DFT-r2SCAN run on Mg2Zn3O5 (space group R3m) finished: hole eff. mass (directional harmonic avg.) = 0.908 m_0
LAK run on monoclinic InGa2BN4 (space group Cm), external pressure of 10 GPa finished: hole eff. mass (directional harmonic avg.) = 0.569 m_0
DFT-r2SCAN run on orthorhombic ordered Ge0.0625Si0.9375 (space group Amm2), +0.5% isotropic strain within the (010) plane finished: hole eff. mass (directional harmonic avg.) = 0.216 m_0, elastic strain energy = 0.677 meV per atom, avg. in-plane stress (+ = tension) = 1.083 GPa
DFT-PBEsol run on rhombohedral ordered In0.2Ga0.4Al0.4P (space group R3m), -3% isotropic strain within the (11-20) plane finished: hole eff. mass (directional harmonic avg.) = 0.307 m_0, elastic strain energy = 20.69 meV per atom, avg. in-plane stress (+ = tension) = -5.196 GPa
PBE+D3(BJ) run on monoclinic ordered Ge1.5Si1.5N4 (space group C2), (010) in-plane biaxial strain of +2.4%, no out-of-plane cell relaxation (remark: doubtful) finished: hole eff. mass (directional harmonic avg.) = 1.408 m_0
GLLB-SC run on vacancy-ordered double perovskite cesium tellurium chloride, (001) in-plane biaxial strain of +2%, no out-of-plane cell relaxation (remark: doubtful) finished: hole eff. mass (directional harmonic avg.) = 2.951 m_0
DFT-PBE run on Cs2LiLuCl6 (space group R-3m), +2.4% uniaxial strain along [11-20] finished: hole eff. mass (directional harmonic avg.) = 1.633 m_0
DFT-PBEsol run on monoclinic ordered Na0.25Li1.75O (space group Cm), -0.5% isotropic strain within the (010) plane (remark: doubtful) finished: hole eff. mass (directional harmonic avg.) = 1.861 m_0
GFN1-xTB (tight binding) run on 6H-SiC (space group P63mc), +1.6% biaxial strain in the (0001) plane finished: hole eff. mass (directional harmonic avg.) = 0.737 m_0, elastic strain energy = 8.622 meV per atom, avg. in-plane stress (+ = tension) = 7.446 GPa [experimental value: SiC (6H, P63mc): hole mass = 1 m_e (p-type, Hall measurements)]
DFT-PBEsol run on SnGe2Si3N8 (space group C2) (remark: doubtful) finished: hole eff. mass (directional harmonic avg.) = 1.335 m_0
DFT-PBE run on monoclinic LiBiHf2O6 (space group C2/m) finished: hole eff. mass (directional harmonic avg.) = 2.132 m_0
DFT-PBEsol run on rhombohedral ordered Ge0.2Si0.8 (space group R3m), +1.5% uniaxial deformation along [11-20] (remark: doubtful: the gap is so narrow that the bands may be inverted) finished: hole eff. mass (directional harmonic avg.) = 0.191 m_0
DFT-PBEsol run on monoclinic ordered Zn0.5Cd0.5In2Se4 (space group C2), -0.5% uniaxial deformation along [001] finished: hole eff. mass (directional harmonic avg.) = 0.218 m_0, elastic strain energy = 0.122 meV per atom, uniaxial stress (tension positive) = -0.238 GPa
RPBE run on rock-salt lithium chloride (space group Fm-3m), external pressure of 1.5 GPa (remark: doubtful) finished: hole eff. mass (directional harmonic avg.) = 1.153 m_0
DFT-PBE run on CdAlInTe4 (space group I-4) finished: hole eff. mass (directional harmonic avg.) = 0.284 m_0
DFT (LDA) run on orthorhombic Mg2PtO4 (space group Imma), ε = -2.25% along [001], all other strain components zero finished: hole eff. mass (directional harmonic avg.) = 1.537 m_0, elastic strain energy = 3.683 meV per atom, uniaxial stress (tension positive) = -4.382 GPa